MnP-type zirconium monotelluride | PET-OMat-S (machine-learned potential) (remark: without LO-TO splitting) | top zone-centre optical mode 204 1/cm
ZrBaLi$_2$O$_4$ (I$\bar{4}$2m) | MACE-MPA-0 (machine-learned potential) (remark: without LO-TO splitting) | top zone-centre optical mode 646 1/cm
L12 Pt$_3$Ge (Pm$\bar{3}$m) | rev-vdW-DF2 (remark: without LO-TO splitting) | top zone-centre optical mode 174 1/cm
La3SnO (Pm-3m), -0.8% biaxial strain in the (001) plane | DFT-LDA (remark: without LO-TO splitting) | top zone-centre optical mode 393 1/cm
CaLaMg4 (Immm) | HSE06 hybrid DFT (remark: without LO-TO splitting) | top zone-centre optical mode 236 1/cm
CrB4 (Immm), +1.6% uniaxial strain along [100], other dimensions held | GGA-PBEsol (remark: without LO-TO splitting) | top zone-centre optical mode 948 1/cm
AlYLaMg (F$\bar{4}$3m) | GGA-PBEsol (remark: without LO-TO splitting) | top zone-centre optical mode 221 1/cm
WTi$_6$O$_{12}$ (R$\bar{3}$) | r2SCAN meta-GGA (remark: without LO-TO splitting) | top zone-centre optical mode 607 1/cm
LiCsI$_2$ (P4/nmm), +3% uniaxial strain along [001], other dimensions held | GAM (remark: without LO-TO splitting) | top zone-centre optical mode 301 1/cm
In$_3$Hg$_3$As$_2$PSe$_3$ (Cm), +1.5% biaxial strain in the (010) plane | r2SCAN meta-GGA (remark: without LO-TO splitting) | top zone-centre optical mode 309 1/cm
Sn$_2$GeSi (P$\bar{6}$m2) | GGA-PBEsol (remark: without LO-TO splitting) | top zone-centre optical mode 427 1/cm
FrBr2 (C2/m) | HSE06 hybrid DFT (remark: without LO-TO splitting) | top zone-centre optical mode 242 1/cm
CdSnO$_3$ (cadmium metastannate) (P2$_1$/m), -2.25% uniaxial strain along [010] | r2SCAN+D3(BJ) (remark: without LO-TO splitting) | top zone-centre optical mode 693 1/cm
CaSeO$_4$ (calcium selenate) (I$\bar{4}$) | GGA-PBEsol (remark: without LO-TO splitting) | top zone-centre optical mode 875 1/cm
B2 MnNi (Pm$\bar{3}$m), +4.5% uniaxial strain along [001] | BLYP (remark: without LO-TO splitting) | top zone-centre optical mode 215 1/cm
KNa2As (Fm-3m) | DFT-LDA (remark: without LO-TO splitting) | top zone-centre optical mode 167 1/cm
PtCo$_2$Nb (Fm$\bar{3}$m) | r2SCAN meta-GGA (remark: without LO-TO splitting) | top zone-centre optical mode 218 1/cm
TiCdTeO$_6$ (P312) | r2SCAN meta-GGA (remark: without LO-TO splitting) | top zone-centre optical mode 692 1/cm
PdPtTa$_2$ (Amm2) | EAM (force field) (remark: without LO-TO splitting) | top zone-centre optical mode 172 1/cm
Al$_2$MoTi$_3$ (P$\bar{3}$m1) | PET-MAD-S 1.6 (machine-learned potential) (remark: without LO-TO splitting) | top zone-centre optical mode 358 1/cm
ZnIr$_2$Ge (Fm$\bar{3}$m) | rev-vdW-DF2 (remark: without LO-TO splitting) | top zone-centre optical mode 209 1/cm
Ti2Ru3 (I4/mmm) | GGA-PBEsol (remark: without LO-TO splitting) | top zone-centre optical mode 335 1/cm
Al$_3$Co$_8$C (P422), on the lattice of W8Al3C | r2SCAN meta-GGA (remark: without LO-TO splitting) | top zone-centre optical mode 554 1/cm
K2TiTeO6 (Fm-3m) | r2SCAN meta-GGA (remark: without LO-TO splitting) | top zone-centre optical mode 825 1/cm